{"compound": "CaLaHOCl2", "space_group": "P4/nmm", "method": "r2SCAN meta-GGA", "magnetic moment [μB per atom]": 0.00}
{"compound": "MgPdO3", "space_group": "P21/c", "method": "r2SCAN+rVV10", "magnetic moment [μB per atom]": 0.00}
{"compound": "La8Cu7O19", "space_group": "C2/c", "method": "r2SCAN+U", "magnetic moment [μB per atom]": 0.00}
{"compound": "AgGa2AsS2", "space_group": "Cmc2_1", "method": "r2SCAN meta-GGA", "magnetic moment [μB per atom]": 0.00}
{"compound": "Ca5Y3Cu8O16", "space_group": "P4/mmm", "method": "r2SCAN meta-GGA", "magnetic moment [μB per atom]": 0.00}
{"compound": "Cd2Sn2GeTe3Se2", "space_group": "R3m", "method": "r2SCANh", "magnetic moment [μB per atom]": 0.00}
{"compound": "Ge3As2Te3", "space_group": "R3m", "method": "rev-vdW-DF2", "magnetic moment [μB per atom]": 0.00}
{"compound": "Bi2MgO6", "space_group": "P42/mnm", "method": "r2SCAN meta-GGA", "magnetic moment [μB per atom]": 0.00}